Task: estimate the r²SCAN+U+rVV10 result for SrAgMnCl6 (P-31c, trigonal).
Answer: field gradient Vzz (Ag) -0.43 ×10²¹ V/m², field gradient's asymmetry (Ag) 0.00, field gradient Vzz (Sr) 3.36 ×10²¹ V/m², field gradient's asymmetry (Sr) 0.00, quadrupole coupling size (Sr) 24.8 MHz and highest NQR line (Sr) 4.13 MHz

Q: What does r2SCAN give for Rb2CaNpO6 (Fm-3m, cubic)?
A: The field gradient Vzz (Rb) is 0.00 ×10²¹ V/m², the field gradient Vzz (Ca) is 0.00 ×10²¹ V/m², the field gradient Vzz (Np) is 0.00 ×10²¹ V/m², the field gradient Vzz (O) is 4.00 ×10²¹ V/m², the field gradient's asymmetry (O) is 0.00 and the quadrupole coupling size (O) is 2.47 MHz.

Q: What does r2SCAN give for ordered SrHf0.5Zr0.5As2 (P2/m, monoclinic)?
A: The field gradient Vzz (Hf) is -4.11 ×10²¹ V/m², the field gradient's asymmetry (Hf) is 0.13, the quadrupole coupling size (Hf) is 335 MHz, the highest NQR line (Hf) is 71.7 MHz, the field gradient Vzz (Zr) is -1.79 ×10²¹ V/m² and the field gradient's asymmetry (Zr) is 0.11.

Task: estimate the r²SCAN+rVV10 result for C17H17FO2 (P-1, triclinic).
Answer: field gradient Vzz (F) 27.2 ×10²¹ V/m² and field gradient's asymmetry (F) 0.16

Task: estimate the r2SCAN result for Sc5Ni2Ge (I4/mcm, tetragonal).
Answer: field gradient Vzz (Ni) -3.92 ×10²¹ V/m², field gradient's asymmetry (Ni) 0.92, quadrupole coupling size (Ni) 15.4 MHz, highest NQR line (Ni) 8.70 MHz, field gradient Vzz (Ge) -0.61 ×10²¹ V/m² and field gradient's asymmetry (Ge) 0.00

Q: What does r²SCAN+U+rVV10 give for Ag5MnCl8 (I-4)?
A: The field gradient Vzz (Mn) is 7.31 ×10²¹ V/m², the field gradient's asymmetry (Mn) is 0.00, the quadrupole coupling size (Mn) is 58.4 MHz and the highest NQR line (Mn) is 17.5 MHz.

Q: What does r2SCAN give for CdPtF6 (R-3, rhombohedral)?
A: The field gradient Vzz (Cd) is -1.62 ×10²¹ V/m², the field gradient's asymmetry (Cd) is 0.00, the field gradient Vzz (F) is 21.9 ×10²¹ V/m² and the field gradient's asymmetry (F) is 0.20.

Q: What does r2SCAN give for Sc3AgAl3Si2 (P-62m)?
A: The field gradient Vzz (Al) is -0.56 ×10²¹ V/m², the field gradient's asymmetry (Al) is 0.18, the quadrupole coupling size (Al) is 1.98 MHz, the highest NQR line (Al) is 0.589 MHz, the field gradient Vzz (Si) is -2.41 ×10²¹ V/m² and the field gradient's asymmetry (Si) is 0.00.